Simulation summary

HSE06-D3(BJ)//r²SCAN+rVV10 run on methylated amorphous SiO2 (a model of SiOCH), with 2.8 Si-CH3 and 1.4 OH per nm², reaction O-H* + SiH(NMe2)3 → O-Si(NMe2)3* + H2 (SiH(NMe2)3 = tris(dimethylamino)silane), 1.45 nm² cell (remark: not checked against measurements; one patch of a glass that a learned potential made; the slab may have a lower form) finished: reaction energy (from the separated reactants to the adsorbed products) = -1.86 eV, reaction energy (from the separated reactants to the separated products) = -1.76 eV, desorption energy of the gaseous product = 0.10 eV
r²SCAN+rVV10 run on bare TiN(100) surface, reaction benzaldehyde → C7H6O* (in which its C bonds to the surface's N), 1.16 nm² cell (remark: not checked against measurements) finished: reaction energy (from the separated reactants to the adsorbed products) = -1.45 eV
optB88-vdW//rev-vdW-DF2 run on SiFCH3* dissociation to CH3* + SiF* on Mo3Si(110)-Si (remark: not checked against measurements) finished: reaction energy (each species adsorbed separately) = 0.20 eV
optB88-vdW//rev-vdW-DF2 run on the reaction N(CH3)3* + O* → CH3N(CH2)CH3* + OH* on Ru(0001) (remark: not checked against measurements) finished: reaction energy (each species adsorbed separately) = 0.46 eV
rev-vdW-DF2//r²SCAN+rVV10 run on m-ZrO2(-111) hydroxylated with 4.5 bridging OH nm⁻², reaction butanal → C4H7O* + H* (as an enolate), 1.33 nm² cell (remark: not checked against measurements) finished: reaction energy (from the separated reactants to the adsorbed products) = -0.76 eV
rev-vdW-DF2 run on splitting of cyclo[C(CH2CH3)CH2CH2CH2CH] into cyclo[C(CH2CH3)CH2CH2CHCH] and atomic hydrogen on silicon-terminated IrSi(011) (all species adsorbed, axes b < a < c) (remark: not checked against measurements) finished: reaction energy (each species adsorbed separately) = -0.28 eV
optB88-vdW//rev-vdW-DF2 run on F-transfer step from adsorbed Mo(PF)F2 to the Mo(110) surface, Mo(PF)F2* → Mo(PF)F* + F* (remark: this method puts whole depositions too far uphill) finished: reaction energy (each species adsorbed separately) = -0.30 eV
r²SCAN+rVV10 run on bare copper(111), reaction Hf(NEtMe)4 → C12H31HfN4* + H* (by C-H scission; Hf(NEtMe)4 = tetrakis(ethylmethylamido)hafnium) at a full inhibitor layer of ethanol (bound by EtOH → C2H5O* + ½ H2; 4.7 per nm²), less one molecule per cell,, 1.48 nm² cell (remark: not checked against measurements; a product has no bond to the surface, and might desorb) finished: reaction energy (from the separated reactants to the adsorbed products) = 0.08 eV
rev-vdW-DF2 run on the reaction SiH(CH3)3* → SiH(CH3)2* + CH3* on Co(0001) (remark: not checked against measurements) finished: reaction energy (each species adsorbed separately) = -1.09 eV
optB88-vdW//r²SCAN+rVV10 run on amorphous HfO2 with 6.7 OH per 100 Å² of surface, reaction [C5H13O2Si]* + Ru(tmm)(CO)3 → [C5H13O2Si]Ru(tmm)(CO)2* + CO (Ru(tmm)(CO)3 = tricarbonyl(trimethylenemethane)ruthenium) at a full inhibitor layer of trimethoxy(propyl)silane (bound by Si(nPr)(OMe)3 + H* → SiC5H13O2* + CH4O; 2.5 per nm²), less one molecule per cell,, 1.19 nm² cell (remark: not checked against measurements; one patch of a glass that a learned potential made) finished: reaction energy (from the separated reactants to the adsorbed products) = 0.49 eV, reaction energy (from the separated reactants to the separated products) = 0.71 eV
r²SCAN+rVV10//rev-vdW-DF2 run on reaction ring-C6* → chain-C6* on Al/Sc-terminated Al3Sc(111), chain-C6: a chain of bare carbon atoms, ring-C6: a ring of bare carbon atoms (remark: not checked against measurements) finished: reaction energy (each species adsorbed separately) = 0.68 eV
r²SCAN+rVV10 run on amorphous MoO3, OH coverage 4.1 nm⁻² (native MoOx model), reaction O-H* + MoO2Cl2 → O-MoO2Cl* + HCl at a full inhibitor layer of aniline (bound by aniline + OH* → C6H6N* + H2O; 2.7 per nm²), 1.46 nm² cell (remark: not checked against measurements; one patch of a glass that a learned potential made) finished: reaction energy (from the separated reactants to the adsorbed products) = -0.55 eV, reaction energy (from the separated reactants to the separated products) = -0.08 eV